Computed values

We ran ωB97M-V/SMD//B3LYP-D4 with 12 explicit outer waters on the aqueous equilibrium [Ga(H3SiO4)(H2O)5]²⁺ ⇌ [Ga(H3SiO4)(OH)(H2O)4]⁺ + H⁺ (ligand, in any protonation state: silicate) (remark: this method missed its lab check; the method's mean absolute error on like measurements is 1.6 log units) and found that its acid dissociation exponent at 25 °C is 3.7 and its standard free energy of reaction (ΔG°_r, 25 °C) is 21.1 kJ mol⁻¹.